## SnSSe [Pccm]
PET-OMat-S+D3(BJ) (machine-learned potential) results
energy relative to the Ima2 ordering with 71% unlike pairs: 1.100 meV per atom